Computed values

formula  system  functional  remark  reaction energy relative to isolated adsorbed species, without coadsorbate interactions [eV]
HI* to H* + I* step over Si-terminated tetragonal MoSi$_2$(112) pre-covered by I at 6.5 per nm²  lateral cell area: 1.24 nm²  r2SCAN+rVV10//rev-vdW-DF2  not checked against measurements; the surface itself rearranges; the layer rearranges into a lower form than its reference; the layer rearranges into a higher form than its reference, and a lower one may exist; the layer has a lower arrangement that the search missed  -0.66